Calculated properties

Q: What does PBEsol on HSE06 geometries give for a missing carbon atom (V_C) in 4H-carborundum (4H polytype, charge -1, spin 1/2, on the quasi-cubic site of C, about Cs symmetry, nucleus: C with 4 Si at 1.87 to 1.93 Å, 1.93 Å from the atom with the most spin, mean of 2 alike)?
A: The carbon-13 contact hyperfine coupling is 35.7 MHz, the anisotropic ¹³C HFC A_aniso (A∥ = A_iso + 2A_aniso) is 4.71 MHz and the net unpaired spin inside the atomic Voronoi polyhedron is 0.056 electrons.